Simulation summary

Within r²SCAN, La₂Pt₃CuSb₄ (P-4m2, #115) is found to have an average volume of lanthanum atoms by Bader partitioning of 23.2 Å³, an average volume of platinum atoms by Bader partitioning of 24.7 Å³, an average volume of copper atoms by Bader partitioning of 15.9 Å³ and an average volume of antimony atoms by Bader partitioning of 22.9 Å³.

GdYbS₃ (Cmcm, #63) was studied in HSE06, where its calculated lowest direct bandgap equals 1.70 eV.

PaHICl (R3m, #160) was studied in r²SCAN+rVV10, where its small-sphere absorption in water over the 400–700 nm range equals 3.5 μm²/μm³ and its small-sphere absorption in water over the 700–1350 nm range equals 13 μm²/μm³.

Ca₃Au₂As (P-3m1, #164) was studied in r²SCAN, where its V/N equals 23.6 Å^3/atom.

Within r²SCAN, Hf₄ZrN₄ (I4/m, #87) is found to have an abs(CQ) for Zr of 18.9 MHz, a highest ν_NQR(Zr) of 5.68 MHz, an EFG Vzz (N) of 0.43 ×10²¹ V/m², an EFG asymmetry parameter η at the N site of 0.62, an abs(CQ) for N of 0.214 MHz and a highest ν_NQR(N) of 0.194 MHz.

ZrCoAl₅ (P4/mmm, #123) was studied in r²SCAN, where its small-sphere absorption in water over the 400–700 nm range equals 12 μm²/μm³ and its small-sphere absorption in water over the 700–1350 nm range equals 6.3 μm²/μm³.

Within r²SCAN, ordered Sr₀.₅Ca₀.₅CO₃ (C2/c, #15) is found to have a mh* along b of 1.7 mₑ, a hole mass mh at 2 degrees from [101] of 1.8 mₑ and a hole mass mh at 16 degrees from [10−1] of 14 mₑ.

WMo₂Te₂Se₄ (P3m1, #156) was studied in r²SCAN+rVV10, where its Bader partial charge averaged over W sites equals 1.20 e, its Bader partial charge averaged over Mo sites equals 0.85 e, its Bader partial charge averaged over Te sites equals -0.30 e and its Bader partial charge averaged over Se sites equals -0.58 e.